r²SCAN+rVV10 run on monoclinic Ba₃AuO (space group #12) finished: unscreened Drude ħω_p = 1.95 eV, minimum unscreened ħω_p over polarizations = 1.59 eV, localised surface plasmon Q factor (−ε1/ε2) for 633 nm light = 0.25, αs (opaque sample) = 56 %, luminous transmittance of a 10 nm thick film = 57 %, width of the energy range where the principal components of Re ε differ in sign = 0.00 eV
r2SCAN run on BaZn (space group Pm-3m) finished: unscreened Drude ħω_p = 4.95 eV, first (lowest) plasmon energy = 3.50 eV, spectral width of the transmission window above the plasmon = 0.00 eV, localised surface plasmon Q factor (−ε1/ε2) for 633 nm light = 0.21, αs (opaque sample) = 35 %, luminous transmittance of a 10 nm thick film = 32 %
r2SCAN run on monoclinic YCuSi₂ (space group #11) finished: unscreened Drude ħω_p = 3.06 eV, minimum unscreened ħω_p over polarizations = 2.30 eV, first (lowest) plasmon energy = 16.31 eV, αs (opaque sample) = 41 %, luminous transmittance of a 10 nm thick film = 20 %, width of the energy range where the principal components of Re ε differ in sign = 0.00 eV
r2SCAN run on hexagonal Nb₂Si (space group #189) finished: unscreened Drude ħω_p = 2.91 eV, minimum unscreened ħω_p over polarizations = 2.41 eV, first (lowest) plasmon energy = 20.05 eV, αs (opaque sample) = 43 %, luminous transmittance of a 10 nm thick film = 14 %, width of the energy range where the principal components of Re ε differ in sign = 0.00 eV
r2SCAN run on CaY3Pt2 (space group Pmc21) finished: unscreened Drude ħω_p = 2.05 eV, minimum unscreened ħω_p over polarizations = 1.55 eV, first (lowest) plasmon energy = 12.20 eV, localised surface plasmon Q factor (−ε1/ε2) for 633 nm light = 0.16, αs (opaque sample) = 49 %, luminous transmittance of a 10 nm thick film = 36 %
r2SCAN run on Sr2NiIrAl4 (space group Amm2) finished: unscreened Drude ħω_p = 3.86 eV, minimum unscreened ħω_p over polarizations = 2.65 eV, first (lowest) plasmon energy = 13.38 eV, localised surface plasmon Q factor (−ε1/ε2) for 633 nm light = 0.42, αs (opaque sample) = 42 %, luminous transmittance of a 10 nm thick film = 45 %
r2SCAN run on TiMnCo2Ir2In2 (space group P-4m2) finished: unscreened Drude ħω_p = 2.84 eV, minimum unscreened ħω_p over polarizations = 2.10 eV, first (lowest) plasmon energy = 14.16 eV, αs (opaque sample) = 47 %, luminous transmittance of a 10 nm thick film = 16 %, width of the energy range where the principal components of Re ε differ in sign = 0.00 eV
r2SCAN run on tetragonal Mo₂Ru₅SiB₂ (space group #127) finished: unscreened Drude ħω_p = 3.55 eV, minimum unscreened ħω_p over polarizations = 2.49 eV, αs (opaque sample) = 43 %, luminous transmittance of a 10 nm thick film = 15 %, width of the energy range where the principal components of Re ε differ in sign = 0.07 eV, mean interband ε″ (800–2500 nm) = 27